[r²SCAN] zinc-blende GaAs(110) surface in F4̄3m: VBM depth below vacuum = 5.15 eV; vs measured: ionisation energy = 5.5 eV (zinc blende, single crystal, (110) face, cleaved in UHV)
[r2SCAN+rVV10] ZrS2 in P21/m: volume = 19.7 Å³ per atom
[r²SCAN] triclinic Li₃LaGdNb₁₉O₃₂ in P1: volume = 13.4 Å³ per atom
[r²SCAN] orthorhombic Fe₃Co₅(221) surface in Cmmm: surface formation energy = 2.55 J m-2